Simulation summary

Ti4SbAsN2 (P-6m2) by r²SCAN → total DOS at the Fermi energy calculated with SOC 0.51 per eV per atom
Y3Pd2PtIn3 (P-62m) by r²SCAN → 4d orbital population per Y atom (occupied states) 2.0, occupied Y 4d band centre relative to EF -2.28 eV, 4d orbital population per Pd atom (occupied states) 9.3, occupied Pd 4d band centre relative to EF -3.31 eV, 5d orbital population per Pt atom (occupied states) 9.0, occupied Pt 5d band centre relative to EF -3.38 eV
Li2CdIrF8 (Cmmm) by HSE06 → largest absolute integrated magnetization in any Ir atomic sphere 0.53 Bohr magnetons
Rh3Ir2Pd (P4/mmm) by r²SCAN → mean Bader effective charge QB of Rh 0.08 e, mean Bader effective charge QB of Ir -0.08 e, mean Bader effective charge QB of Pd -0.09 e